DFT results

At the DFT (PBEsol) level, the N(O) defect (site 4 of 6) in InAl₃O₆ in Cm (N doping level: 8.33%) shows a lattice parameter along the a axis of 12.33 Å, a lattice constant b of 3.043 Å, a c-axis lattice parameter of 5.866 Å, a ⟨d⟩ from the doped site to its 4 NNs of 2.054 Å and an atomic volume change ΔΩ/Ω_0 of 1.153 %.
At the DFT (PBEsol) level, SnGeO₄ in I4₁md shows a lattice parameter along the a axis of 6.520 Å, a c-axis lattice parameter of 6.102 Å, a ρ_calc of 6.538 g/cc, an average nearest-neighbor distance of 1.918 Å and a shortest interatomic contact of 1.881 Å.
According to DFT (PBE), Ta2NbVC2 in P3m1 has a lattice parameter along the a axis of 3.080 Å and a c-axis lattice parameter of 19.42 Å.
At the r2SCAN meta-GGA level, the W(Mo) defect (site 2 of 2) in MoN in P6₃/mmc (W doping level: 6.25%) shows a lattice parameter along the a axis of 2.849 Å, a c-axis lattice parameter of 11.42 Å, a ⟨d⟩ from the doped site to its 6 NNs of 2.206 Å and an atomic volume change ΔΩ/Ω_0 of 0.085 %.
At the DFT (PBE) level, the Sn(Ga) defect (14-fold site) in Li₂RhPtGa₄ in R3̄m (biaxially strained by +2% in the (0001) plane ({111} in cubic notation), substituted fraction 1/16) shows a lattice parameter along the a axis of 4.428 Å, a c-axis lattice parameter of 21.20 Å, a ⟨d⟩ from the doped site to its 14 NNs of 2.920 Å and an atomic volume change ΔΩ/Ω_0 of 0.792 %.
According to DFT (PBEsol), bcc Nb has a lattice parameter along the a axis of 3.269 Å, a ρ_calc of 8.829 g/cc, an average nearest-neighbor distance of 2.831 Å and a shortest interatomic contact of 2.831 Å. Experimentally, it has a = 3.3 Å (bcc, 273 K) and a density of 8.57 g/cm³ (at STP).
At the DFT (PBE) level, ScInN₂ in P4/mmm shows a lattice parameter along the a axis of 3.252 Å, a c-axis lattice parameter of 4.655 Å, a ρ_calc of 6.334 g/cc, an average nearest-neighbor distance of 2.299 Å and a shortest interatomic contact of 2.299 Å.
At the r2SCAN meta-GGA level, F substituting for O (next to 3 Al) in In2GaAlO6 in P-6m2 (16.7% F) shows a lattice parameter along the a axis of 3.413 Å, a c-axis lattice parameter of 11.87 Å, a ⟨d⟩ from the doped site to its 3 NNs of 1.970 Å and an atomic volume change ΔΩ/Ω_0 of 6.596 %.
At the DFT (PBE) level, RhCo in P6̄m2 shows a lattice parameter along the a axis of 2.659 Å and a c-axis lattice parameter of 4.202 Å.
According to DFT (PBEsol), Al₅P₃As₂ in Cm has a lattice parameter along the a axis of 6.802 Å, a lattice constant b of 3.927 Å and a c-axis lattice parameter of 16.19 Å.
According to r2SCAN meta-GGA, N substituting for O (4-fold site) in SnSiO4 in Cmmm (3.12% N) has a lattice parameter along the a axis of 6.256 Å, a lattice constant b of 6.436 Å, a c-axis lattice parameter of 2.950 Å, a ⟨d⟩ from the doped site to its 4 NNs of 2.059 Å and an atomic volume change ΔΩ/Ω_0 of 0.466 %.
At the r2SCAN meta-GGA level, the Fe(Co) defect (site 2 of 3) in Li₄Co₃OF₈ in Cm (on 1 of 9 sublattice sites) shows a lattice parameter along the a axis of 9.594 Å, a lattice constant b of 2.820 Å, a c-axis lattice parameter of 11.32 Å, a ⟨d⟩ from the doped site to its 6 NNs of 2.064 Å and an atomic volume change ΔΩ/Ω_0 of 0.176 %.